Simulation summary

wurtzite AlN in P63mc, Ca on Al's site next to Ca on Al's site, charge +1, spin 3/2, about C1 symmetry, nucleus: Al with 4 N at 1.86 to 1.89 Å, 1.86 Å from the atom with the most spin / r2SCAN on HSE06 geometries (remark: the ground state is unsure) / ²⁷Al quadrupolar coupling constant: 3.72 MHz / Voronoi atomic spin population ρ: -0.005 electrons
alpha-alumina, Zn–H complex (Zn(Al)–Hᵢ), charge +1, spin 1/2, about C1 symmetry, nucleus: Al with 6 O at 1.83 to 2.11 Å, 1.98 Å from the atom with the most spin / r2SCAN on HSE06 geometries / ²⁷Al quadrupolar coupling constant: 5.74 MHz / Voronoi atomic spin population ρ: -0.005 electrons